Simulation summary

| Compound | Space group | Case | Theory | Remark | Result |
|---|---|---|---|---|---|
| orthorhombic Ti2Br5F | No. 38 | - | SOGGA | doubtful: it includes the strain energy of another functional's geometry | heat of formation -1.68 eV/atom |
| cubic NbVCl6 | No. 225 | - | GGA-PBEsol | - | total magnetic moment per atom 0.24 μB per atom |
| rhombohedral Co4NiVS8 | No. 160 | - | r2SCAN+rVV10 | - | maximum site-projected spin moment 2.125 μ_B |
| tetragonal MgGeZn2O4 | No. 121 | - | MACE-MPA-0 (machine-learned potential) | - | heat of formation -1.63 eV/atom |
| monoclinic Ba2GeO2S2 | No. 11 | - | evGW0@r2SCAN | - | calculated direct band gap 4.874 eV |
| HfSi3Se8 | C2/m | - | TPSS | doubtful: it includes the strain energy of another functional's geometry | heat of formation -0.37 eV/atom |
| cubic Be3HgS4 | No. 215 | - | PBE0 | - | calculated energy gap 4.11 eV |
| cubic BaNbS3 | No. 221 | +1% biaxial strain parallel to (001) | PET-MAD-S 1.6 (machine-learned potential) | - | strain energy E_s 2.188 meV atom⁻¹; average in-plane stress (tensile positive) 1.467 GPa |